Computed values

4H-SiC (P63mc), Cl on C's site, 4H polytype, hexagonal (h) C site, charge -1, no free-carrier scattering, 1e20 defects/cm³ by HSE06 (partly with r2SCAN force constants) + T-matrix and Boltzmann transport (remark: the same calculation in r2SCAN missed its lab check on dopants that give free carriers; the defect's scattering is probably a little low; from a small supercell, whose images affect the defect strongly) -> lattice thermal conductivity at 300 K (perpendicular to c) 238 W/(m K), lattice thermal conductivity at 300 K (along c) 204 W/(m K)